[GW (G0W0 from PBEsol)] CaMg2Bi2 in P-3m1, under uniaxial strain of -4.5% in the [11-20] direction: calculated smallest valence-to-conduction band gap at the same k-point = 1.020 eV
[MACE-MPA-0 (machine-learned potential)] NbTaCSi in P4/mmm: arithmetic mean of the Voigt and Reuss shear moduli = 103.2 GPa, aggregate Young's modulus Y (VRH) = 266.5 GPa, elastic stiffness constant C11 = 351.3 GPa, elastic stiffness constant C12 = 241.3 GPa, elastic stiffness constant C13 = 71.65 GPa, elastic stiffness constant C33 = 450.6 GPa